Calculated properties

crystal; symmetry; system; functional; remark; result
Cs2PdSeTe; No. 8; bismuth replacing tellurium (BiTe), substitution level 1/7; PBEsol; -; "total magnetic moment per cell 1 Bohr magnetons; maximum spin magnetic moment on a single atom 0.213 Bohr magnetons"
SrY3In2; Pmc21; (110) surface, 9.3 Å film; PET-OMAD-S (machine-learned potential); -; γ_surf 1.0 J/m²
RhAsP; No. 14; (010)-oriented surface, 11.8 Å thick layer; LDA; doubtful: it includes the strain energy of another functional's geometry; γ_surf 1.7 J/m²
Ca3Ag3Ga; No. 2; -; LDA; -; density of states N(E) averaged over approximately E_F ± 0.4 eV 0.585 states/eV per atom